r2SCAN-D4//ωB97X-D3(BJ) run on the gas-phase oxygen transfer WCp2 + N2O → WOCp2 + N2 (remark: the same calculation in ωB97M-V missed its lab check on activation energies; strong spin-orbit coupling is left out; a far lower saddle may exist) finished: activation enthalpy at 298 K (from separated reactants, triplet path) = 45.4 kJ/mol
PBE0-D3(BJ)//ωB97X-D3(BJ) run on reaction of Si(OCH3)2(OH)2 with H2O to form Si(OCH3)(OH)3 and CH3OH in the gas phase (remark: the same calculation in ωB97M-V missed its lab check on activation energies) finished: activation enthalpy at 298 K (from separated reactants, singlet path) = 70.1 kJ/mol
CCSD(T)//ωB97X-D3(BJ) run on the gas-phase protolysis MoF6 + CH3C(O)OH → Mo(CH3C(O)O)F5 + HF (remark: the same calculation in ωB97M-V missed its lab check on activation energies; its basis overbinds saddles with such heavy atoms, so the barrier is probably too low) finished: activation enthalpy at 298 K (from separated reactants, singlet path) = 27.6 kJ/mol
r2SCAN-D4//ωB97X-D3(BJ) run on reaction of Ta(CH3O)3(OH)2 with H2O to form Ta(CH3O)2(OH)3 and CH3OH in the gas phase (remark: the same calculation in ωB97M-V missed its lab check on activation energies; the saddle lies below the separated products) finished: activation enthalpy at 298 K (from separated reactants, singlet path) = -23.1 kJ/mol
PW6B95-D3(BJ)//ωB97X-D3(BJ) run on gas-phase ligand exchange Si(CH3)3(N(CH3)2) + CH3SH → Si(CH3)3(SCH3) + HN(CH3)2 (remark: the same calculation in ωB97M-V missed its lab check on activation energies; part of the path wasn't followed, so the barrier may be higher) finished: activation enthalpy at 298 K (from separated reactants, singlet path) = 78.7 kJ/mol
PBE0-D3(BJ)//ωB97X-D3(BJ) run on reaction of W(OH)2F4 with H2O to form W(OH)3F3 and HF in the gas phase (remark: the same calculation in ωB97M-V missed its lab check on activation energies) finished: activation enthalpy at 298 K (from separated reactants, singlet path) = 49.8 kJ/mol
PBE0-D3(BJ)//ωB97X-D3(BJ) run on reaction of Si(CH3)3(NH2) with NH3 to form Si(CH3)2(NH2)2 and CH4 in the gas phase (remark: the same calculation in ωB97M-V missed its lab check on activation energies) finished: activation enthalpy at 298 K (from separated reactants, singlet path) = 181.8 kJ/mol
ωB97M-V//ωB97X-D3(BJ) run on gas-phase abstraction Rh(MeCp)(chd) + H → Rh(cyclo[CH2CHCHCHCHCH])(MeCp) + H2, chd: 1,3-cyclohexadiene (remark: this method missed its lab check on activation energies) finished: activation enthalpy at 298 K (from separated reactants, doublet path) = 11.0 kJ/mol
ωB97M-V//ωB97X-D3(BJ) run on the gas-phase protolysis Rh(MeCp)(chd) + PH3 → Rh(PH2)(chd) + MeCpH, MeCpH: 1-methylcyclopentadiene, chd: 1,3-cyclohexadiene (remark: this method missed its lab check on activation energies; the saddle lies below the separated products) finished: activation enthalpy at 298 K (from separated reactants, singlet path) = 131.8 kJ/mol
r2SCAN-D4//ωB97X-D3(BJ) run on the gas-phase protolysis Ta(OH)I4 + H2O → Ta(OH)2I3 + HI (remark: the same calculation in ωB97M-V missed its lab check on activation energies) finished: activation enthalpy at 298 K (from separated reactants, singlet path) = -8.6 kJ/mol
PW6B95-D3(BJ)//ωB97X-D3(BJ) run on gas-phase ligand-exchange reaction SnHCl3 + SiH4 → SnH2Cl2 + SiH3Cl (remark: not checked against measurements) finished: activation enthalpy at 298 K (from separated reactants, singlet path) = 130.7 kJ/mol
ωB97M-V//ωB97X-D3(BJ) run on the gas-phase protolysis B(CH3)2(NH2) + NH3 → B(CH3)(NH2)2 + CH4 (remark: this method missed its lab check on activation energies) finished: activation enthalpy at 298 K (from separated reactants, singlet path) = 166.8 kJ/mol
PW6B95-D3(BJ)//ωB97X-D3(BJ) run on vapor-phase HF addition to RuOF4 producing Ru(OH)F5 (remark: not checked against measurements; spin-contaminated) finished: activation enthalpy at 298 K (from separated reactants, singlet path) = 156.5 kJ/mol
CCSD(T)//ωB97X-D3(BJ) run on the gas-phase ligand exchange MoO2F2 + BCl3 → MoO2ClF + BCl2F (remark: not checked against measurements; its basis overbinds saddles with such heavy atoms, so the barrier is probably too low) finished: activation enthalpy at 298 K (from separated reactants, singlet path) = 4.9 kJ/mol
ωB97M-V//ωB97X-D3(BJ) run on gas-phase ligand exchange Rh(hfac)(CO)2 + SiH2Cl2 → RhCl(CO)2 + SiH2ClOC(CF3)(CHC(CF3)(O)), hfac: hexafluoroacetylacetonate (remark: not checked against measurements; the saddle lies below the separated products; a lower saddle may exist) finished: activation enthalpy at 298 K (from separated reactants, singlet path) = 88.1 kJ/mol
PBE0-D3(BJ)//ωB97X-D3(BJ) run on gas-phase reaction between Nb(CH3O)5 and atomic O yielding Nb(CH3O)4(HCHO) and OH by abstraction (remark: the same calculation in ωB97M-V missed its lab check on activation energies) finished: activation enthalpy at 298 K (from separated reactants, triplet path) = -42.7 kJ/mol